Task: estimate the optB88-vdW result for titanium at the zirconium position in Hf₃Zr₃FeBi₂ (space group P31m) (1 in 9).
Answer: density of states within about 0.4 eV of the Fermi level 0.868 states/eV per atom